Calculated properties

crystal & space group & functional & result \\
\hline
ZrMo2O8 & Pmn21 & HSE06 & computed minimum direct band gap 4.78 eV; computed energy gap including spin-orbit interaction 4.63 eV \\
(010) NbPtAl surface & Cmcm, orthorhombic & r2SCAN & surface energy 2.32 J/m^2 \\